Computed values

tetragonal RhBaGe₃ (100) surface (space group I4mm), 11.3 Å thick
functional: r2SCAN+D3(BJ)-ATM
electron work function: 3.56 eV

orthorhombic Al₂NiLu (001) surface (space group Cmcm), 13.5 Å thick
functional: hybrid DFT (HSE06)
electron work function: 4.00 eV